Computed values

With HISS, we obtain for the point defect Pt_Zr in monoclinic zirconium dioxide (net spin moment: 1 μB for charge -3, 0 μB for charge -4, metastable defect configuration for charge -3) (remark: it has rearranged away from the named sites; one charge is never the lowest (negative U); such values missed their lab check) an Eem for electron capture at q = -3 (vertical, if radiative) of 0.19 eV and an E_opt (vertical), electron photoionization to the conduction band from charge -4 of 3.07 eV.
Calculations on CO_ad on the IrAl(110) facet terminated by both Al and Ir and already bearing I adatoms at an areal density of 4.9 nm⁻² (slab area 1.02 × 10⁻¹⁴ cm² per cell) with rev-vdW-DF2 yield a smallest bond length between C of the adsorbate and Ir of the surface of 1.87 Å and a d(C–O) in the adsorbate of 1.16 Å.
With HSE06-D3(BJ)//r²SCAN+rVV10, we obtain for the reaction O-Ta(NMe2)4* + NH2 → O-Ta(NMe2)3(NMeCH2)* + NH3 (hydrogen abstraction by a radical; following O-H* + Ta(NMe2)5 → O-Ta(NMe2)4* + HNMe2; the grafted Ta is bonded to one O of the surface) on (101) surface of α-cristobalite SiO₂ with 4.9 Q³ silanols per nm² (simulation box cross-sectional area: 1.63 nm2) a calculated initial band gap Eg of the thin slab with its surface states of 4.71 eV, an E_HOMO − E_vac of the slab before the reaction step of -5.67 eV, a slab LUMO energy relative to vacuum before the reaction step of -0.96 eV, a calculated thin-slab band gap including surface states at the transition state of 2.45 eV, a calculated thin-slab band gap with surface states for the product surface after any gaseous product has desorbed of 2.08 eV and a slab HOMO energy vs. vacuum after reaction (any gas-phase product removed) of -3.67 eV.
With PBEsol on HSE06 geometries, we obtain for the Ge_Al–Mg_Al complex in sapphire (aluminum oxide) (charge +1, spin 1/2, about C1 symmetry, nucleus: Mg with 6 O at 1.93 to 2.11 Å, part of the defect, 2.01 Å from the atom with the most spin) (remark: HSE06, which gave the structure, may spread the hole too far) a Voronoi spin population of the atom of 0.001 electrons.